Computed values

Formula  Symmetry  System  Method  Remark  Result
gallium nitride  -  interstitial Au, charge +2, spin 1/2, about Cs symmetry, nucleus: Au with 2 N at 1.90 to 2.08 Å and 2 Ga at 2.33 to 2.42 Å, part of the defect, 1.9 Å from the atom with the most spin  PBEsol on HSE06 geometries  -  integrated spin magnetization in the atom's Voronoi volume 0.117 electrons
Ni(111) bearing 1.2 terrace I per nm²  -  etch step *Ni + *I → NiI(g) (the Ni is an adatom, and takes I from the terrace), surface area of 0.83 nm² per cell  r2SCAN+rVV10  not checked against measurements  activation energy 0.11 eV; reverse barrier from the adsorbed products 0.05 eV
copper  Fm-3m, #225  randomly distributed substitutional Ta on Cu sites, c = 12.0/100 per lattice site  PBEsol  -  RMS atomic displacement from lattice sites 0.10 Å; largest principal strain against the equal-volume perfect lattice in any cell, good to 2 points 0.5 %
surface reaction CHCHCC_ads → CCHCC_ads + H_ads on RuAl(110), Al/Ru termination  -  -  rev-vdW-DF2  this method missed its lab check  intrinsic activation energy of the surface step, from the adsorbed reactant 0.75 eV
V_N defect in the interface region of SiO2 on GaN(1-100)  -  6.2 Å into the GaN from interface 1, site bonded to 4 Ga  HSE06  one site in one model; this method missed its lab check  +3/+1 CTL relative to the GaN VBM 0.44 eV; (+3/+1) charge transition level below the CBM of GaN 2.77 eV; (+3/+1) charge transition level above the a-SiO2 VBM 1.33 eV; conduction band minimum of amorphous SiO2 minus the (+3/+1) charge transition level 6.14 eV; +1/0 CTL relative to the GaN VBM 2.93 eV; (+1/0) charge transition level below the CBM of GaN 0.28 eV
α-Al2O3(0001) (hydroxylated, bridging OH: 15.3 nm⁻²)  -  band of the antisymmetric C-H stretch of CH2 bonded to two C (mixed with the symmetric C-H stretch of CH3 bonded to C; one mode per cell) at the reacting site after the step O-H* + Ru(EtCp)2 → O-Ru(EtCp)* + EtCpH, in-plane cell area of 1.4 nm²  PBEsol  not checked against measurements; the product may have lower forms  IR intensity per cell with the field normal to the surface 1.1 km/mol
a-GaZnO (Ga:Zn = 2:1)  -  O atom (bonded to 2 Ga and 1 Zn at 1.81 to 2.09 Å), defect-free quenched configuration #3  r2SCAN with semicore states  such values missed their lab check; a learned potential made the glass  ¹⁷O QCC (C_Q) 5.86 MHz
gallium arsenide  -  Ti atom occupying a Ga lattice site, charge -1, spin 1, about Td symmetry, nucleus: As with 3 Ga at 2.42 to 2.43 Å and 1 Ti at 2.54 Å, 2.54 Å from the atom with the most spin, mean of 4 alike  PBEsol on HSE06 geometries  -  arsenic-75 quadrupolar coupling constant C_Q -104 MHz; integrated spin magnetization in the atom's Voronoi volume 0.024 electrons
extra oxygen atom in an interstitial position near the (001) Si/SiO2 boundary (atomistic model 2)  -  located 5.7 Å inside the amorphous SiO2 layer from interface 2, coordinated by 1 O + 1 Si at charge 0 and by 2 Si at charge -2  HSE06  one site in one model; this method missed its lab check  effective correlation energy U_eff at charge state -1 -0.60 eV
ferroelectric orthorhombic hafnia  -  N atom occupying an O lattice site, at the O site with 3 Hf neighbors (average distance 2.10 Å), spin moment 0 μB in the +3 charge state and 1 μB in the +2 charge state  HSE06  it has rearranged away from the named sites; a lower electronic state was found; one vibration describes it poorly; such values missed their lab check  mean number of phonons emitted (Huang–Rhys factor) on relaxing in charge state +3 from the charge +2 geometry 32; effective mode energy in charge state +3, one-dimensional +3/+2 configuration coordinate 71 meV; mean number of phonons emitted (Huang–Rhys factor) on relaxing in charge state +2 from the charge +3 geometry 110; effective mode energy in charge state +2, one-dimensional +3/+2 configuration coordinate 35 meV
trimolybdenum silicide  Pm-3n, #223  Co atom occupying a Mo lattice site  PBEsol on r2SCAN geometries  -  local magnetic moment on Co 0 Bohr magnetons
unmodified rhodium (111)  -  ordered monolayer of the alcohol C10H5F17O (R-OH → RO* + ½ H2, R = 1H,1H,2H,2H-perfluorodecyl), coverage 2.3 molecules nm⁻², 1 per surface cell  rev-vdW-DF2  this kind of calculation missed its lab check  monolayer thickness (top atom of the uncoated surface to top atom of the molecules, excluding H) 10.5 Å
amorphous InGaZnO4  -  Ga atom (bonded to 4 O; 2.96 Å from the defect) at an O vacancy with one H 3.5 Å away (charge -1; as H on metal; the missing O was bonded to 3 In and 1 Ga; the metals nearest to the vacant site are In at 1.6 Å, In at 1.8 Å, In at 2.2 Å, Zn at 3.5 Å and Ga at 3.6 Å)  HSE06 on r2SCAN geometries  such values missed their lab check; a learned potential made the glass; metals trap two of the electrons, and in HSE06 such forms are almost never as stable as charge +1  C_Q(⁷¹Ga) 22.0 MHz
2×1-reconstructed Si(100) surface with each dimer atom capped by a single hydrogen atom  -  reaction Si-H* + Cu(hfac)(vtms) → Si-Cu(vtms)* + Hhfac (ligand exchange on a hydrogen-ended surface; vtms = vinyltrimethylsilane), in-plane supercell area of 1.18 nm²  HSE06-D3(BJ)//r2SCAN+rVV10 with a ωB97M-V cluster correction  not checked against measurements; crowded by its periodic images  E_act (adsorbed reactants → TS) 1.19 eV; ΔE‡ relative to separated reactants 0.37 eV; reverse barrier from the adsorbed products 0.24 eV
SnO2 (space group P42/mnm) with 1.04% of the O atoms replaced by Se (5.7×10²⁰ cm⁻³)  -  dopants neutral and periodically arranged, cell fixed at undoped r2SCAN, Wyckoff site symmetry m, no SOC  LAK on r2SCAN geometries  not checked against measurements; another form is close in energy, and other methods may prefer it  theoretical mean energy of the second-lowest Se p level in the gap (above the valence band edge) 0.63 eV; theoretical bottom of the second-lowest Se p level in the gap (above the valence band edge) 0.63 eV; theoretical top of the second-lowest Se p level in the gap (above the valence band edge) 0.65 eV; filling of the second-lowest Se p level in the gap 100 %; share on Se of the second-lowest Se p level in the gap 46 %
c-boron phosphide  -  Na atom occupying a B lattice site, defect charge +1, 1 unpaired spin, with off-site relaxation of Na  r²SCAN  rough, as its spin state depends on the k-points; its structure depends on the supercell's size  d(Na–P) for the 2 closest P neighboring Na or its starting site 2.34 Å; sodium–phosphorus separation (3rd closest P atom neighbouring Na or its initial position) 2.36 Å; 4th shortest Na···P contact distance among P atoms adjacent to Na or to its initial position 2.71 Å
Pd at the Σ11 symmetric tilt grain boundary of bcc Mo with boundary plane (332) and tilt axis [1-10]  -  solute on the Mo site 0.7 Å away from the interface plane, boundary area of 0.93 nm² per solute atom  r²SCAN  this method missed its lab check  E_seg relative to a substitutional site in bulk Mo (negative if bound) -1.49 eV
regular C-C bond with added Cl in interface model 4 of SiO2 on the polar faces of 4H-SiC  -  interface 1 (SiO2 on the silicon face, (0001), of 4H-SiC), 1.1 Å into the 4H-SiC  HSE06  one site in one model; shallow levels aren't counted; the passivant doesn't stay bonded at the defect; the defect moves or rebonds away from this site; its depth differs with its charge  stable charge state q at E_F = E_V (4H-SiC) 1 e; equilibrium defect charge with E_F aligned to the bottom of the conduction band of 4H-SiC -1 e
wurtzite Al0.67Sc0.33N(0001) capacitor with short-circuited Pt(111) electrodes  -  8 cation planes thick, ordered alloy with zigzag chains of the rarer cation, fcc Pt strained to fit the film, abrupt single-domain model, with Ga in place of all the outermost cations at its top interface, polarized toward the top interface  RPBE on r2SCAN+rVV10 geometries  not checked against measurements  normal component of the electric field within the film (negative if directed against the polarisation) 2.5 MV/cm
4H-SiC  P63mc  B on C's site next to a vacancy of C, on the quasi-cubic site of C and the quasi-cubic site of C, net spin 0 μB at charge +1 and 1 μB at charge 0  HISS  such values missed their lab check  vertical PL energy, conduction band electron captured by the defect at q = +1 0.75 eV; vertical excitation energy from the defect level to the CBM, initial charge state 0 2.10 eV; vertical emission energy for radiative hole capture at charge state 0 1.58 eV; vertical valence-band-to-defect transition energy, initial charge +1 2.93 eV
the product complex of the gas-phase protolysis TaCp(CO)4 + PH3 → Ta(PH2)(CO)4 + CpH  -  singlet  ωB97X-D3(BJ)  -  S_rel (298 K, 1 bar, separated reactants as zero) -158.9 J/(mol K); additional inter-reactant C–P bond distance 2.84 Å; Mayer bond order (MBO) of the additional C–P bond linking the reactants 0.14; net Hirshfeld charge on the first reactant moiety 0.12 e
gaseous 1,3-C4F6  -  name: hexafluoro-1,3-butadiene  binary-encounter-Bethe (BEB) theory on G0W0 levels//ωB97X-D3(BJ)  not checked against measurements  100 eV total electron ionisation (EI) cross-section 13.2 Å²; 200 eV total electron ionisation (EI) cross-section 12.0 Å²; 500 eV total electron ionisation (EI) cross-section 7.91 Å²; 1000 eV total electron ionisation (EI) cross-section 5.03 Å²
amorphous In-Ga-Zn oxide (In:Ga:Zn = 5:1:3)  -  O atom (neighbours Ga at 1.88 Å (which has 3 O), In at 2.05 Å (5 O), In at 2.18 Å (6 O); 2.96 Å from the defect) at an O vacancy (charge 0; the missing O was bonded to 1 In, 1 Ga and 1 Zn; nearest metals Ga at 1.4 Å, Zn at 1.6 Å, In at 2.1 Å, Zn at 3.3 Å and Zn at 3.4 Å)  LAK ΔSCF on r2SCAN geometries  not checked against measurements; a learned potential made the glass  O 1s core-level binding energy shift relative to the O average in the defect-free film -0.28 eV
zinc blende ZnO with Zr on 2.08% of the cation sites and compensating vacancies on 2.08% of the cation sites  -  stress-free, one quasi-random Zn46ZrO48 cell  PBEsol  not checked against measurements  total energy difference with respect to the wurtzite phase 19.3 meV per formula unit